DFT results

Crystal; Space group; Method; Remark; Mixing energy relative to Zn₃Ga₅ and Zn₃Al₅ in the R-3m structure [meV per atom]
Zn3Al4Ga; R-3m; r2SCAN meta-GGA; doubtful: the cell and its end members may not have kept one structure; -1.119